Calculated properties

C impurity at the Σ7 (21-30)[0001] symmetric tilt grain boundary in hexagonal close-packed Ru (0.61 nm² per solute atom) was studied in PBEsol (remark: only its sign in r2SCAN was checked against measurements; the host has moments that may be an artifact), where its change in ideal work of separation per segregant atom, Rice-Wang thermodynamic model, segregant remaining at its as-fractured site (negative if embrittling) equals -0.02 eV.
Within r2SCAN-D4//ωB97X-D3(BJ), the InHI + H⁻ channel of DEA to gaseous InH2I (remark: not checked against measurements) is found to have a thermodynamic threshold (T = 0 K) of 2.07 eV.
Substitutional germanium on the nitrogen site in hexagonal GaN (in the q = -1 charge state) was studied in r2SCAN, where its mean QTAIM charge q(Ga) of 4 atoms 2.2 Å from the centre of the defect equals 1.25 e, its Bader charge of one Ga atom 3.2 Å from the defect center equals 1.62 e and its mean QTAIM charge q(N) of 10 atoms 3.3 Å from the centre of the defect equals -1.61 e.
Within B2GP-PLYP-D3(BJ)//ωB97X-D3(BJ), the gas-phase ion-pair formation e⁻ + SnH(OMe)3 → Sn(OMe)3⁺ + H⁻ + e⁻ (remark: not checked against measurements) is found to have a thermodynamic threshold (T = 0 K) of 9.91 eV.
Ta(CH3)2Cl adsorbed on the nitrogen-terminated (10-11) face of epsilon-phase TaN was studied in r2SCAN+rVV10//rev-vdW-DF2 (remark: the same calculation in rev-vdW-DF2 missed its lab check), where its formation energy relative to Ta(s), CH4(g), HCl(g) and H2(g) equals -1.94 eV.
Within r2SCAN+rVV10, an N atom (bonded to H and 2 Si, and to W of the surface) of intact adsorbed SiMe3(NHSiMe3) on bare W(110) slab (coverage = 0.88/nm2) (remark: at best metastable, as a reacted form is lower) is found to have a bonded N–H distance of 1.03 Å, a bonded N–Si distance of 1.80 Å, a bond length between adsorbate N and surface W of 2.56 Å and a height above the topmost non-hydrogen atom of the adsorbate-free surface of 2.7 Å.
A C atom (in a molecule with no bond to the surface; bonded to N and 2 C; C-N 1.36 Å, C-C 1.40 to 1.41 Å) of intact adsorbed benzotriazole on α-cristobalite SiO2(101) surface with 4.9 single silanol groups per nm² (coverage = 0.61/nm2) was studied in r2SCAN on r2SCAN+rVV10 geometries, where its atoms-in-molecules (AIM) charge on C in the ground state equals 0.29 e, its QTAIM charge of C in the presence of the core hole, including the hole's charge equals -0.79 e and its increase in the adsorbate's Bader electron population with the core hole (an overestimate of the charge transfer) equals 0.07.
gaseous Rh(acac)(CO) (name: (acetylacetonato)(carbonyl)rhodium) was studied in B2GP-PLYP-D3(BJ)//ωB97X-D3(BJ) (remark: not checked against measurements), where its IE_v equals 7.82 eV, its adiabatic ionization energy equals 7.68 eV, its VEA equals 1.34 eV, its adiabatic electron affinity E_ea equals 1.78 eV and its anion vertical electron detachment energy (VEDE) equals 2.56 eV.
Trichloro(cyclopentadienyl)hafnium adsorbed on amorphous Al2O3 with 7.2 OH per 100 Å² of surface (10 Pa gas pressure, 1.11 nm² cell) was studied in transition-state theory on optB88-vdW//r2SCAN+rVV10 (remark: not checked against measurements; includes a surface proton's move; one patch of a glass that a learned potential made; the slab has a lower form), where its common logarithm of the fraction of sites occupied by the intact molecule at equilibrium at 250 °C, disregarding reactions equals 0.0.
Within r2SCAN+rVV10 on rescaled PBEsol geometries, the (243) surface plane of Al3Sc (L12 structure, unreconstructed, vicinal to (111), second lowest-energy edge termination in PBEsol at midway chemical potentials, whose least coordinated atom is Al with 6 neighbours, with 0.33 fewer Sc atoms per period than the crystal and its terraces would have) (remark: not checked against measurements) is found to have a surface formation energy (chemical potentials midway between the pure elements' limits) of 1.8 J m⁻².
polar orthorhombic (Pca21) ZrO2 with In on 3.12% of the cation sites and Nb on 3.12% of the cation sites (stress-free, one quasi-random Zr30InNbO64 cell, uniform polarization reversal through the tetragonal structure) was studied in HSE06 on r2SCAN+rVV10 geometries, where its computed energy gap (at the transition state) equals 4.9 eV.
The reaction Hf* + F* + Sn(acac)2(g) → Hf(acac)* + SnF(acac)(g) at a top Hf atom (originally bonded to already come out onto the surface, 6.3 Å from its site, and has 6 F) on F-terminated m-HfO2(-111) (18.3 F nm⁻²) (surface: rebuilt, cell area: 1.31 nm²) was studied in RPBE//r2SCAN+rVV10 (remark: not checked against measurements; the surface has many rebuilt forms, and lower ones may exist; the surface is metastable, as it has a lower form), where its energy of reaction for ligand uptake equals -0.11 eV.
Within r2SCAN+rVV10, Ru6 cluster on defective freestanding 1L-MoS2, with 1 of every 16 top-face S atoms missing (most stable three-dimensional or standing geometry) is found to have a smallest Ru-Ru separation within the cluster of 2.45 Å, a shortest distance to a surface S atom of 2.33 Å, a cluster net charge from Bader analysis of 0.77 e, a μ_spin(cluster), Hirshfeld of 6.0 Bohr magnetons and an adhesion energy relative to the free cluster frozen in its supported geometry (positive = bound) of 8.61 eV.
Within r2SCAN, an O atom (bonded to 2 In and 1 Ga; 2.74 Å from the defect) at an O vacancy (charge +2; the missing O was bonded to 1 In and 2 Ga; nearest metals Ga at 2.3 Å, Ga at 2.4 Å, In at 2.4 Å, Ga at 3.1 Å and Ga at 3.1 Å) in a-InGaO (In:Ga = 2:1) (remark: not checked against measurements; a learned potential made the glass; the structure isn't a minimum in HSE06; includes a lasting rearrangement of the glass; without the cell's charged background, about 0.2 eV higher per unit of positive charge; with the core hole its sign may differ) is found to have an initial-state ΔBE(O 1s) vs. the O mean in the defect-free film of -0.14 eV and a defect-induced initial-state shift in the O 1s binding energy of the same atom of -0.04 eV.
Within transition-state theory on ωB97M-V//r2SCAN+rVV10 with a CCSD(T) cluster correction, the reaction SiH4(g) + Cl* → H* + SiH3Cl(g) (exchange with a surface group; the two bonds swap partners) at a surface Si atom on Cl-terminated Si(001)-(2×1) under +3.0% in-plane strain (2.51 nm² simulation cell) (remark: not checked against measurements) is found to have a lg(r/s⁻¹) per free surface site, gas → TS, 1 Torr, 400 °C of -8.4, a lg(r/s⁻¹) per free surface site, gas → TS, 1 Torr, 600 °C of -5.7, a lg(r/s⁻¹) per free surface site, gas → TS, 1 Torr, 800 °C of -4.0 and a lg(r/s⁻¹) per free surface site, gas → TS, 1 Torr, 1000 °C of -2.8.
molecular O2 trapped interstitially in an amorphous In/Ga/Zn oxide, In:Ga:Zn = 5:1:6 (mean across sites adjacent to voids) was studied in HSE06 (remark: a learned potential made the glass; not checked against measurements, and a related check on crystals missed), where its (0/2-) level's depth below the conduction band minimum equals 0.48 eV, its (0/-) level's depth below the conduction band minimum equals 0.70 eV and its (-/2-) level's depth below the conduction band minimum equals 0.27 eV.
Within r2SCAN+rVV10, a two-layer H-MoTe2 slab in parallel orientation shearing from AbA-BcB to AbA-CaC stacking order (compressed along the stacking direction at 1 GPa, stacking written bottom first, anions in caps) (remark: not checked against measurements) is found to have a cell parameter a (kept at the isolated-layer value) of 3.536 Å, a change in the electrostatic potential jump, upper minus lower vacuum of 135.1 mV, a switchable 2D polarisation (half the magnitude of the change in vertical dipole per unit area) of 0.598 pC/m, a sliding energy barrier of 27.20 meV per unit cell, an interlayer sliding barrier per unit area of 2.512 meV/Å² and a maximum lateral force per unit area during interlayer sliding of 620 MPa.
Within rev-vdW-DF2, the reaction SiH2OC(CH3)(CHC(CH3)(O))* → SiHOC(CH3)(CHC(CH3)(O))* + H* on Si-terminated MnP-type RhSi(011) (axes b < a < c) is found to have a d_TS(Si-H), breaking bond of 2.03 Å, a ν_imag of the transition state (magnitude, slab frozen) of 323 1/cm, a net Bader charge on the adsorbate in the activated complex of -0.98 e and a zero-point energy correction to the forward activation energy of -0.06 eV.
the breaking of the Si-N bond by OH⁻(aq) in SiN_x modeled as the cluster Si(NH2)3-NHSi(OH)3 (explicit solvation by 3 further H2O, 1 mol dm⁻³ etchant, associative mechanism as an alternative to the lowest route found) was studied in ωB97M-V/C-PCM//B3LYP-D4 (remark: this method missed its lab check; ωB97M-V's Si-N barriers are far below those from measured etch rates), where its Gibbs free energy barrier at 25 °C (largest rise from the reactants or any preceding minimum) equals 51.7 kJ/mol.
tetragonal-phase Hf0.75Zr0.25O2 with space group P42/nmc (cell and ions relaxed to zero stress, single Hf24Zr8O64 SQS cell) was studied in HSE06 on r2SCAN+rVV10 geometries (remark: not checked against measurements), where its highest occupied electronic level measured from that of the polar Pca2_1 structure, with energies lined up at the anions equals -0.19 eV and its lowest unoccupied level relative to that of the polar Pca21 phase, aligned at the anions equals 0.11 eV.
Within HSE06 on r2SCAN+rVV10 geometries, Ba-doped polar orthorhombic ZrO2 (Pca2₁) with Ba on 6.25% of cation sites and charge-compensating vacancies on 3.12% of O sites ((001)-oriented film at +2% biaxial strain, single Zr30Ba2O62 special quasirandom structure) (remark: not checked against measurements) is found to have a computed energy gap (counting any defect levels) of 5.1 eV.
Within r2SCAN+rVV10, a free-standing Hf0.5Zr0.5O2 slab (parent phase: monoclinic P21/c, orientation: (111), cation layers: 2) (interleaved Hf and Zr planes, top and bottom surfaces each with 4 H2O adsorbed per 49 Å² cell) (remark: not checked against measurements; sensitive to the arrangement of H) is found to have a mean length of the bonds from μ_2-OH to cations on the lower-vacuum-level face of 2.15 Å, an average net Bader charge of OH with 2 cation neighbors at the lower-vacuum-level surface of -0.69 e, a ⟨d(H2O–cation)⟩ for H2O bound to 1 cation (lower-vacuum-level surface) of 2.36 Å and a mean QTAIM charge of H2O bonded to 1 cation at the surface with the lower vacuum energy level of 0.01 e.
Within rev-vdW-DF2, the band of the torsion of CH3 bonded to N (mixed with the torsion of CH3 bonded to C; 2 modes per cell) at the reacting site after the step N-H* + Hf(NEtMe)4 → N-Hf(NEtMe)3* + HNEtMe on (0001)-oriented β-Si3N4 with 6.0 NH2 and 6.0 NH surface species per nm² (slab model with a cell area of 1.5 nm²) (remark: not checked against measurements; the product may have lower forms; less sure, as it couples to atoms that were held) is found to have an IR intensity per cell with the field normal to the surface of 5.6 km/mol.
the gas-phase reaction Ir(iPr-amd)(C2H4)2 → Ir(iPr-amd)(C2H4) + C2H4 (iPr-amd: N,N'-diisopropylacetamidinato) was studied in ωB97M-V//PBE0-D3(BJ) (remark: not checked against measurements), where its DH_298 (bond dissociation enthalpy) equals 192.3 kJ/mol, its ΔG_r at 298 K and 1 bar equals 133 kJ/mol, its ΔG_r at 500 K and 1 bar equals 95 kJ/mol and its ΔG_r at 700 K and 1 bar equals 57 kJ/mol.